DFT results

| Crystal | Space group | Case | Method | Remark | Result |
|---|---|---|---|---|---|
| cubic Fr2PdH6 | Fm-3m, no. 225 | neutral interstitial H (H_{i}), 36-atom simulation cell | LDA | - | net μ_spin per cell 1 Bohr magnetons |
| titanite-type CaGe2O5 | C2/c, no. 15 | Au on the Ge site (Au_{Ge}) (4-fold site), 1 in every 8 substituted | WC | - | net μ_spin per cell 0.999 Bohr magnetons; largest atomic spin magnetic moment 0.262 Bohr magnetons |
| monoclinic Sb3O4Cl | P2/c, no. 13 | neutral Sb vacancy (V_{Sb}) (3-fold site), 32-atom simulation cell | HLE17 | - | net μ_spin per cell 1 Bohr magnetons; largest atomic spin magnetic moment 0.246 Bohr magnetons |
| tetragonal Ag3AsS4 | I-42m, no. 121 | Bi on the S site (Bi_{S}), 1 in every 32 substituted | r²SCAN | - | net μ_spin per cell 1 Bohr magnetons; largest atomic spin magnetic moment 0.264 Bohr magnetons |
| tetragonal WPt6Ni | P4/mmm, no. 123 | neutral Ni vacancy (V_{Ni}), 32-atom simulation cell | r²SCAN | doubtful | net μ_spin per cell 4.682 Bohr magnetons |
| ilmenite-type ZnTiO3 | R-3, no. 148 | Ni on the Zn site (Ni_{Zn}), doped with 25% nickel | TASK | - | net μ_spin per cell 2 Bohr magnetons; largest atomic spin magnetic moment 1.718 Bohr magnetons |
| trigonal Mg3Pb3P2TeO14 | P321, no. 150 | Ti on the P site (Ti_{P}), 1 in every 4 substituted | r²SCAN | - | net μ_spin per cell 1 Bohr magnetons; largest atomic spin magnetic moment 0.185 Bohr magnetons |
| cubic NbV2Al | Fm-3m, no. 225 | W on the Nb site (W_{Nb}), 1 in every 8 substituted | PBEsol | doubtful | net μ_spin per cell 0.001 Bohr magnetons; largest atomic spin magnetic moment 1.324 Bohr magnetons |